PBE gives sodium iron arsenide [P4/nmm] (remark: doubtful) an a-axis length of 3.928 Å, a lattice constant c of 6.914 Å, a ρ of 4.786 g/cm³, an average nearest-neighbour interatomic distance of 2.564 Å and a closest atom–atom distance of 2.351 Å. Experimentally, NaFeAs (P4/nmm) has a = 3.945, c = 6.997 Å (tetragonal, above structural transition at 52 K).

revTPSS gives a neutral H monovacancy (V$_{H}$) in Li$_2$PdH$_4$ [I4/mmm] (28 atoms per supercell, pure elements as reference) (remark: doubtful: it includes the strain energy of another functional's geometry) a defect formation energy of 1.06 eV.

PBEsol predicts that a (0001) film of SiO2 (about 13 Å thick, with Se for the outermost O) has an E$_{vac}$ − E$_{VBM}$ of 6.47 eV.

WC gives C substituting for N (next to 5 Hf and 1 Zr) in Hf3ZrN4 [I4/mmm] (25% C) an electronic density of states near the Fermi level (within about 0.4 eV) of 0.265 states/eV per atom.